Computed values

According to DFT-PBEsol, Ga₉Pd₂Lu₃ (Immm, orthorhombic) (crystal structure from r²SCAN, cell edges a, b, c in order of increasing length) has a product ρλ of resistivity and mean free path (constant mean free path, along a) of 29.9 ×10⁻¹⁶ Ω m², a product ρλ of resistivity and mean free path (constant mean free path, along b) of 33.4 ×10⁻¹⁶ Ω m², a product ρλ of resistivity and mean free path (constant mean free path, along c) of 41.0 ×10⁻¹⁶ Ω m² and a product ρλ of resistivity and mean free path (constant mean free path, from the conductivity's mean over directions) of 34.2 ×10⁻¹⁶ Ω m².
According to LAK on r2SCAN geometries, a Zn atom (neighbours O at 1.92, 1.94, 2.01 and 2.07 Å; H at 1.83 Å; nearest metal Zn at 2.90 Å; 1.83 Å from the defect) at interstitial H (charge 0; as H on metal; nearest metals Zn at 1.8 Å, Ga at 2.2 Å, Zn at 2.4 Å, Zn at 2.6 Å and Ga at 2.7 Å) in amorphous InGaZnO₄ generated with a cooling rate of 3 K/ps (remark: a learned potential made the glass; this form is never the stable one in HSE06) has a net s spin on the atom (in its PAW sphere) of -0.011 electrons, a net p spin on the atom (in its PAW sphere) of -0.002 electrons and a net d spin on the atom (in its PAW sphere) of 0.065 electrons.
At the r2SCAN+rVV10 level, an (100)-oriented 180° domain boundary in polar orthorhombic ZrO₂, space group Pca2_1 (with the tetragonal pattern reversed and the polar layers in register, strained across the polar axis by 0% along a and -1.5% along b) (remark: not checked against measurements) shows a wall energy of 195.5 mJ/m², a barrier for the whole wall to move one step (with oxygen crossing the cation plane) of 28.6 mJ/m², a field that removes the barrier for the whole wall to move at 0 K (with oxygen crossing the cation plane) of 2.9 MV/cm, a change in polarization across the wall (with oxygen crossing the cation plane) of 130.5 μC/cm² and an expansion across the wall of -5 pm.
According to PBEsol on HSE06 geometries, a vacant Al site (Va_Al) in θ-aluminium oxide (charge 0, spin 3/2, on the Al site with 4 O at a mean 1.77 Å, about C2 symmetry, nucleus: O with 4 Al at 1.81 to 2.03 Å, 2.63 Å from the atom with the most spin, mean of 4 alike) (remark: the ground state is unsure) has an isotropic ¹⁷O hyperfine coupling a of -1.47 MHz, an axial ¹⁷O hyperfine coupling b (A∥ = a + 2b) of -2.47 MHz, a quadrupole coupling eQVzz/h of ¹⁷O of -0.91 MHz and a net spin on the atom (in its Voronoi cell) of 0.043 electrons.
According to rev-vdW-DF2, an adatom of Bi on free-standing pentagonal monolayer PdSe₂ (remark: such values missed their lab check) has a transition level above valence band (+1/0) of 0.18 eV, a transition level below conduction band (+1/0) of 1.21 eV, a transition level relative to the vacuum level (+1/0) of -5.41 eV, a transition level above valence band (0/-1) of 1.19 eV, a transition level below conduction band (0/-1) of 0.20 eV and a transition level relative to the vacuum level (0/-1) of -4.41 eV.
At the LAK on r2SCAN geometries level, an O atom (bonded to 1 In and 2 Zn at 1.94 to 2.04 Å) in amorphous InGaZnO_x (In/Ga/Zn molar ratio 1/1/2) (pristine, quenched model 1) (remark: such values missed their lab check; a learned potential made the glass; the sign means little, as η is near 1) shows a quadrupole coupling C_Q of ¹⁷O of -4.71 MHz.
According to RPBE//rev-vdW-DF2, the reaction CH3CH2NHCH3* → CH3CHNHCH3* + H* on Ru(0001) has an activation barrier from the adsorbed reactant of 0.67 eV and an energy of the transition state relative to the gas-phase reactant of 0.42 eV.
At the HSE06 (partly with r2SCAN force constants) + T-matrix and Boltzmann transport level, a substitutional B impurity at the N site (B_N) in wurtzite aluminium nitride (P6₃mc, hexagonal) (1E20 defects/cm3 of charge +4, B shifted off its lattice site (interstitial-like, adjacent vacancy), no phonon scattering by carriers, direction-averaged) (remark: the same calculation in r2SCAN missed its lab check on dopants that give free carriers; the defect's scattering is probably a little low) shows a reduction of the lattice thermal conductivity at 300 K of 65 % and an added thermal resistivity at 300 K of 5.4 m K/kW.